Computed values

## electron-impact fragmentation of CoOF2 gas into the cation CoOF⁺ and the atomic anion F⁻
r2SCAN-D4//ωB97X-D3(BJ) results
remark: not checked against measurements; a ground state's spin is unsure
thermodynamic threshold (T = 0 K): 11.29 eV

## an adlayer of EtCp on Al/Co-terminated CoAl(110), 1.6 nm² cell
optB88-vdW//rev-vdW-DF2 results
remark: not checked against measurements; lies above a mixture of thinner and denser layers in rev-vdW-DF2
mean reaction energy per adsorbate for forming the adlayer from CH4(g) and H2(g), at 3.1 nm⁻²: 6.03 eV

## amorphous SiO2 with 4.1 OH per nm², reaction O-H* + HfCp2Cl2 → O-Hf(C5H5)2Cl* + HCl (HfCp2Cl2 = dichlorobis(cyclopentadienyl)hafnium) at a full inhibitor layer of acetic acid (bound by AcOH + OH* → C2H3O2* + H2O; 3.4 per nm²), 1.45 nm² cell
r2SCAN+rVV10 results
remark: not checked against measurements; a spectator ligand has slipped on or left its metal; an unconfirmed saddle; one patch of a glass that a learned potential made; the slab has a lower form
energy of the transition state with respect to the separated reactants: 1.81 eV
transition-state energy relative to the adsorbed state: 2.75 eV
ΔE_TS = E_TS(with inhibitor) − E_TS(without inhibitor), best site on each surface: 2.26 eV

## vapor-phase conversion of TaBr5 and SiH2Cl2 into TaBr4Cl and SiH2BrCl by exchange of ligands
r2SCAN-D4//ωB97X-D3(BJ) results
remark: not checked against measurements
Δ_rH(298 K): 1.2 kJ mol⁻¹